## Sc at the (10-12)[1-210] symmetric tilt grain boundary in hcp Ru, substituting for Ru, 1.46 solute atoms per nm²
r2SCAN results
minimum Sc-Ru internuclear distance: 2.63 Å
Bader charge of the Sc solute: 1.54 e
grain boundary expansion relative to the clean boundary, measured along the boundary normal: 0.05 Å